When a B atom occupying a N lattice site in hexagonal N1 Zn1 Zr2 (P63/mmc) (25% B) is calculated with HSE, the electronic DOS in a window of about ±0.4 eV centered on the Fermi energy is 0.426 states/eV per atom. We ran HISS on an Al atom occupying a Mo lattice site in Cr3Si-type Mo3Sn (1 in 24) and found that its electronic DOS in a window of about ±0.4 eV centered on the Fermi energy is 0.414 states/eV per atom. When tetragonal As4 Cd1 La2 (P-4m2) is calculated with GGA-PBEsol, the electronic DOS in a window of about ±0.4 eV centered on the Fermi energy is 0.253 states/eV per atom. When orthorhombic dicalcium cuprate (Immm) is calculated with HLE17, the electronic DOS in a window of about ±0.4 eV centered on the Fermi energy is 0.134 states/eV per atom. When fluorite-type neptunium dihydride is calculated with LDA (remark: not the ground state), the electronic DOS in a window of about ±0.4 eV centered on the Fermi energy is 1.681 states/eV per atom, the DOS spin polarization near EF is 78.81 % and the highest spin moment of any atom is 2.826 Bohr magnetons. We ran HSE06+D3(BJ) on a Si atom occupying a Sn lattice site in rhombohedral Bi1 Ga1 Sn1 Te1 (R3m) (1 in 7) and found that its electronic DOS in a window of about ±0.4 eV centered on the Fermi energy is 0.053 states/eV per atom. When an Au atom occupying a Ni lattice site in hexagonal Al3 Ni2 Sc1 (P63/mmc) (1 in 16) is calculated with AM05, the electronic DOS in a window of about ±0.4 eV centered on the Fermi energy is 0.441 states/eV per atom. When a Zn atom occupying a Pt lattice site in tetragonal Ca1 In5 Pt1 (P4/mmm) (1 in 4) is calculated with GGA-PBEsol, the electronic DOS in a window of about ±0.4 eV centered on the Fermi energy is 0.385 states/eV per atom. We ran HSE12s on a neutral Al vacancy defect (next to 8 Co) in tetragonal Al4 Co3 Ni1 (P4/mmm) (32-atom cell) and found that its electronic DOS in a window of about ±0.4 eV centered on the Fermi energy is 0.216 states/eV per atom, its DOS spin polarization near EF is -6.43 % and its highest spin moment of any atom is 1.763 Bohr magnetons. We ran PBEsol+U on a neutral Cu vacancy defect in cubic Cu1 O6 Po1 Ra2 (Fm-3m) (40-atom cell) and found that its electronic DOS in a window of about ±0.4 eV centered on the Fermi energy is 0.733 states/eV per atom. We ran PBEsol+SOC on tetragonal Ir4 Mo5 Rh1 (P4/mmm) and found that its electronic DOS in a window of about ±0.4 eV centered on the Fermi energy is 0.648 states/eV per atom. When a neutral vanadium vacancy defect in tetragonal Cr1 Mo1 V2 (P4/mmm) (32-atom cell) is calculated with N12, the electronic DOS in a window of about ±0.4 eV centered on the Fermi energy is 0.994 states/eV per atom. When As substituting for S (site 3 of 3) in TaMo3S6Se2 (P-6m2) (1 in 18) is calculated with r²SCAN+D3(BJ), the electronic DOS in a window of about ±0.4 eV centered on the Fermi energy is 0.292 states/eV per atom. When tetragonal Al3 C4 Y5 (P4/mbm) is calculated with HISS, the electronic DOS in a window of about ±0.4 eV centered on the Fermi energy is 0.207 states/eV per atom. When a Sr atom occupying a Ba lattice site (next to 3 O) in monoclinic Ba6 Ir1 O2 (C2/m) (1 in 18) is calculated with rev-vdW-DF2, the electronic DOS in a window of about ±0.4 eV centered on the Fermi energy is 0.608 states/eV per atom. When a neutral Mo vacancy defect in orthorhombic ordered W0.5Mo0.5GeSi (Amm2) (36-atom cell) is calculated with rev-vdW-DF2, the electronic DOS in a window of about ±0.4 eV centered on the Fermi energy is 0.170 states/eV per atom. When rhombohedral Al1 S9 Ti8 (R3m) (close pair) is calculated with GFN1-xTB (tight binding), the electronic DOS in a window of about ±0.4 eV centered on the Fermi energy is 2.402 states/eV per atom. When a neutral Ti-on-Co antisite (4-fold site) in Ti4Co7Ge6 (Im-3m) (34-atom cell) is calculated with GGA-PBEsol, the electronic DOS in a window of about ±0.4 eV centered on the Fermi energy is 0.747 states/eV per atom, the DOS spin polarization near EF is 1.53 %, the net spin magnetic moment per cell is 1.228 Bohr magnetons and the highest spin moment of any atom is 0.292 Bohr magnetons. When tetragonal Cr1 N1 Ti1 (P4/nmm) is calculated with HSE, the electronic DOS in a window of about ±0.4 eV centered on the Fermi energy is 0.394 states/eV per atom. We ran r²SCAN+rVV10 on a Ge atom occupying a Si lattice site in rhombohedral Ca2 Pd3 Si1 (R-3m) (1 in 4) and found that its electronic DOS in a window of about ±0.4 eV centered on the Fermi energy is 0.342 states/eV per atom. When a neutral native Zn interstitial in tetragonal Ni2 Se4 Zn1 (I41/amd) (28-atom cell) is calculated with GGA-PBEsol (remark: doubtful: a label or description may not fit the structure that was computed), the electronic DOS in a window of about ±0.4 eV centered on the Fermi energy is 0.600 states/eV per atom. When a Pb atom occupying a Ta lattice site in tetragonal ditantalum silicide (I4/mcm) (1 in 16) is calculated with optB86b-vdW, the electronic DOS in a window of about ±0.4 eV centered on the Fermi energy is 0.589 states/eV per atom. We ran BEEF-vdW on a Si atom occupying a Sn lattice site in tetragonal Sc1 Sn2 Zr3 (P-4m2) (1 in 8) and found that its electronic DOS in a window of about ±0.4 eV centered on the Fermi energy is 0.900 states/eV per atom. We ran MS-B86bl on neutral antisite Pt on the Pd sublattice (site 2 of 5) in tetragonal Bi3 Pd12 Pt1 (P4/mmm) (32-atom cell) and found that its electronic DOS in a window of about ±0.4 eV centered on the Fermi energy is 0.794 states/eV per atom.